Calculated properties

Within binary-encounter-Bethe (BEB) theory on Hartree-Fock orbitals with an ωB97M-V threshold, gaseous CaCl2 (name: calcium dichloride) (remark: not checked against measurements) is found to have a total electron-impact ionization cross section at 100 eV of 9.43 Å², a total electron-impact ionization cross section at 200 eV of 7.00 Å², a total electron-impact ionization cross section at 500 eV of 3.90 Å² and a total electron-impact ionization cross section at 1000 eV of 2.31 Å².

Within binary-encounter-Bethe (BEB) theory on Hartree-Fock orbitals with an ωB97M-V threshold, gaseous BrF (name: bromine monofluoride) (remark: not checked against measurements) is found to have a total electron-impact ionization cross section at 100 eV of 4.64 Å², a total electron-impact ionization cross section at 200 eV of 3.80 Å², a total electron-impact ionization cross section at 500 eV of 2.30 Å² and a total electron-impact ionization cross section at 1000 eV of 1.41 Å².